KScHf2O6 in Pmm2 | GW (G0W0 from PBE) | computed bandgap 5.3 eV
MnSbSe3, freestanding sheet | DFT-PBE (remark: not the ground state) | largest on-site spin moment 3.137 μB
tetragonal Ba2HfO12Sr2Zr3 in P4mm | DFT (LDA) (remark: doubtful) | hole conductivity effective mass (directional harmonic mean) 1.204 m0
SnSb2Te4 in R-3m, Bi substituting for Te (6-fold site), 1 in 16 | rev-vdW-DF2 | length of lattice vector a 4.356 Å | unit cell dimension c 41.31 Å | average bond length at the dopant site (6 nearest neighbors) 3.148 Å | volumetric strain based on volume per atom -0.855 %
orthorhombic NbO8Sc2Ta (001) surface in Immm, t_film = 3.4 Å | DFT-r2SCAN | surface energy per unit area 1.1 J m⁻²
orthorhombic MgN2Si (010) surface, t_film = 9.7 Å | DFT-PBE | surface energy per unit area 1.9 J m⁻²
HfTaNbC3 in I4mm | DFT-r2SCAN | length of lattice vector a 3.200 Å | unit cell dimension c 13.55 Å
monoclinic Ge2Si3 in C2/m | DFT (LDA) | computed bandgap 0.5 eV
trigonal Pt4S2Se3Te3 in P3m1, substitutional As impurity at the Te site (As_Te) (site 2 of 3), substituted fraction x = 1/9 | PBE+D3(BJ) | length of lattice vector a 3.827 Å | unit cell dimension c 19.22 Å | average bond length at the dopant site (3 nearest neighbors) 2.486 Å | volumetric strain based on volume per atom -1.030 %
tetragonal O4SnW in I4_1md | DFT-PBEsol | E_form -1.7 eV atom⁻¹; vs experiment: O4SnW (phase not stated): formation enthalpy -1163 kJ/mol (298 K)
SnSSe in P63mc, sheet, 1 layer | PBEsol+D3 (remark: doubtful) | conduction band minimum below the vacuum level 5.3 eV
trigonal Al3Cu2 in P-3m1 | DFT-PBE | V/N 15 Å³/atom
Cl6GeHg, freestanding sheet | DFT-PBEsol | E_form -0.8 eV atom⁻¹
MnP-type GeNi (100) surface, t_film = 13.3 Å | DFT-PBEsol | surface energy per unit area 2.1 J m⁻²
AlN in F-43m, (110) surface, 9.3 Å film | DFT-PBEsol | valence band maximum below the vacuum level 5.7 eV; vs experiment: AlN (P63mc): ionisation energy 9.5 eV (air-exposed epitaxial film, unchanged after sputter and anneal, synchrotron ARUPS)
face-centered cubic Ru (111) surface, t_film = 10.9 Å | revPBE | density of states N(E) averaged over approximately EF ± 0.2 eV 1.246 states/eV per atom